{"formula": "Ru2MoTi3", "sg": "P4/mmm", "xc": "PET-OMat-S (machine-learned potential)", "single-crystal elastic constant C44 [GPa]": 58.96, "Hill-averaged Poisson ratio": 0.334, "longitudinal sound speed in the polycrystalline material [km s⁻¹]": 5.997, "isotropic aggregate VS [km s⁻¹]": 2.995, "Debye temperature from elastic constants [K]": 405.5}
{"formula": "NbTl3O4", "sg": "Imm2", "case": "substitutional cadmium impurity at the thallium site (Cd_Tl) (3-fold site), substituted fraction x = 1/12", "xc": "r²SCAN", "net spin magnetic moment per cell [μB]": 1, "maximum atom-resolved spin moment [μB]": 0.127}
{"formula": "In2Al3GaAs4Sb2", "sg": "P1", "xc": "PBEsol", "remark": "doubtful: it relaxed to a cell whose proportions differ from the given one's by over 8%", "conduction-band effective mass [m_0]": 0.05}
{"formula": "TlCsCl2", "sg": "R3m", "xc": "PBEsol", "ΔHf [eV per atom]": -1.48}
{"formula": "BiInAg", "sg": "F-43m", "case": "neutral bismuth vacancy (V_Bi), 24-atom supercell, referenced to the pure elements", "xc": "optB88-vdW", "energy of formation [eV]": 0.42}
{"formula": "GaAlAu4Y6", "sg": "I4/mmm", "xc": "r2SCAN+SOC", "density of electronic states g(E) within roughly 0.4 eV on either side of the Fermi level [states/eV per atom]": 0.525}
{"formula": "AgBaSi", "sg": "Immm", "case": "neutral silicon-on-silver antisite defect (Si_Ag), 24-atom host supercell", "xc": "LDA", "density of electronic states g(E) within roughly 0.4 eV on either side of the Fermi level [states/eV per atom]": 0.595}
{"formula": "GdCoSi3", "sg": "I4mm", "case": "(100) surface, 4.0 Å film", "xc": "r²SCAN", "surface formation energy [J m-2]": 1.44}
{"formula": "Cu3AgRu2", "sg": "Amm2", "xc": "PBEsol", "volume [Å³/atom]": 13.2}
{"formula": "CaSb", "sg": "P-62m", "case": "neutral calcium vacancy (V_Ca) (site 2 of 2), supercell size: 36 atoms, chemical potential limit: Sb-rich", "xc": "r²SCAN", "remark": "doubtful", "energy of formation [eV]": 1.68}
{"formula": "WGeAs", "sg": "C2/m", "case": "(110) surface, 12.1 Å slab", "xc": "r²SCAN", "work function φ [eV]": 4.95}
{"formula": "MnV3Zr2", "sg": "R-3m", "case": "substitutional hafnium impurity at the zirconium site (Hf_Zr), substituted fraction x = 1/8", "xc": "r²SCAN", "density of electronic states g(E) within roughly 0.4 eV on either side of the Fermi level [states/eV per atom]": 1.038}
{"formula": "NiPd3Fe2", "case": "film with its surfaces parallel to the (100) planes, film thickness ca. 12 Å, Miller indices {112} in the underlying tetragonal lattice, Mn substitution at the outermost Fe positions", "xc": "PBEsol", "average nearest-neighbor distance ⟨dNN⟩ [Å]": 2.565, "distance between the outermost atomic planes [Å]": 10.50, "shortest interatomic distance between a substituted site and the remainder of the film [Å]": 2.534}
{"formula": "Au2In2SnSb", "sg": "P-4m2", "xc": "LDA", "density of electronic states g(E) within roughly 0.4 eV on either side of the Fermi level [states/eV per atom]": 0.408}
{"formula": "ScSb5Se3Te6", "sg": "P1", "xc": "r2SCAN+D3(BJ)", "lattice parameter a [Å]": 4.151, "lattice parameter b [Å]": 11.07, "c-axis lattice parameter [Å]": 11.25}
{"formula": "CuInTe2", "sg": "I-42d", "xc": "rMS-RPBEl", "calculated energy separation between the highest filled and lowest empty states [eV]": 0.161}
{"formula": "AlInAg2Pd2Zr2", "sg": "P-4m2", "case": "neutral aluminum vacancy (V_Al), 32-atom supercell, referenced to the pure elements", "xc": "PET-OMAD-S (machine-learned potential)", "energy of formation [eV]": 2.68}
{"formula": "Be8S7O", "sg": "Imm2", "xc": "PBEsol", "conduction-band effective mass [m_0]": 0.62}
{"formula": "GaZn5Mn2", "sg": "Pbam", "case": "neutral manganese vacancy (V_Mn), 32-atom host supercell", "xc": "PBEsol", "density of electronic states g(E) within roughly 0.4 eV on either side of the Fermi level [states/eV per atom]": 0.481, "spin polarization around the Fermi energy [%]": -12.48, "net spin magnetic moment per cell [μB]": 16.43, "maximum atom-resolved spin moment [μB]": 2.835}
{"formula": "RhYSb", "sg": "F-43m", "case": "(110) surface, 11.4 Å slab", "xc": "HSE06", "remark": "doubtful: it includes the strain energy of another functional's geometry", "surface formation energy [J m-2]": 1.05}
{"formula": "A15 Nb3Si", "sg": "Pm-3n", "case": "substitutional ruthenium impurity at the niobium site (Ru_Nb), substituted fraction x = 1/24", "xc": "PBEsol", "density of electronic states g(E) within roughly 0.4 eV on either side of the Fermi level [states/eV per atom]": 0.944}
{"formula": "SrGeF6", "sg": "Fm-3m", "case": "(110) surface, 14.9 Å film", "xc": "r2SCAN+SOC", "EA [eV]": 2.54}
{"formula": "Au2Ca3SrO4Cl2", "sg": "Pm", "xc": "SevenNet-l3i5 (machine-learned potential)", "bulk modulus B [GPa]": 58}
{"formula": "SnGe4C", "sg": "I-4m2", "case": "substitutional arsenic impurity at the germanium site (As_Ge) (next to 2 Ge and 2 Sn), substituted fraction x = 1/20", "xc": "r²SCAN", "lattice parameter a [Å]": 3.861, "c-axis lattice parameter [Å]": 16.66, "mean dopant–neighbour distance over the 4 closest atoms [Å]": 2.532, "volume change per atom [%]": 0.396}